We ran r2SCANh on LiMg2AlSe4 (Pmn21) and found that its calculated electronic band gap is 4.16 eV.

When NiSbTe (P213, No. 198) is calculated with r2SCAN+rVV10, the total magnetic moment per atom is 0.00 μ_B/atom.

We ran r2SCAN meta-GGA on K2V(CN2)2N (Cmm2, No. 35) and found that its E_f is -0.40 eV per atom.

We ran r2SCAN+U+rVV10 on Fe3Br5F (P31m, No. 157) and found that its volumetric mass density is 4.43 g/cm3 and its E_compound − E_competing phases is 48 meV per atom.

We ran r2SCAN meta-GGA on Co3V3S8 (R-3m, No. 166) and found that its volume per atom is 16.8 A^3/atom.

We ran HSE06 hybrid DFT on KSc2InSe4 (C2/m, No. 12) and found that its calculated electronic band gap is 1.59 eV.

We ran r2SCAN meta-GGA on Ce2MnFe3 (R-3m) and found that its volume per atom is 16.9 A^3/atom.

We ran r2SCAN meta-GGA on AgAuF4 (I4/mcm) and found that its E_f is -1.29 eV per atom.